Simulation summary

shorted MIM capacitor with W(110) electrodes and a tetragonal (P42/nmc) Hf<sub>0.5</sub>Zr<sub>0.5</sub>O<sub>2</sub>(100) dielectric, 8 cation planes thick, ordered alloy, clamped to the polar phase's lattice, pseudocubic indices, fourfold axis in the plane along the polar phase's long axis, bcc W strained to fit the film, abrupt single-domain model, at the narrower of its two interfaces | r2SCAN+rVV10 (remark: not checked against measurements) | areal density of contacts from the film's O to the electrode's W: 16.4 per nm² | shortest length of contacts from the film's O to the electrode's W: 2.08 Å | mean length of contacts from the film's O to the electrode's W: 2.17 Å | areal density of contacts from the film's Zr to the electrode's W: 15.1 per nm² | shortest length of contacts from the film's Zr to the electrode's W: 2.91 Å | mean length of contacts from the film's Zr to the electrode's W: 3.36 Å